monoclinic Mg2V2IBr7 (Cm) / r2SCAN+D3(BJ) (remark: not the ground state) / direction-averaged hole mass mh (harmonic mean) 2.662 m0 / ω_max(Γ) of the simulation cell 281.4 cm-1 / largest local spin magnetic moment μ_spin 2.699 μ_B / alloy formation enthalpy from the P2/m parent compounds MgVI4 and MgVBr4 5.696 meV atom⁻¹
rhombohedral Na8SF6 (R-3) / DFT (PBEsol) (remark: doubtful) / direction-averaged hole mass mh (harmonic mean) 8.101 m0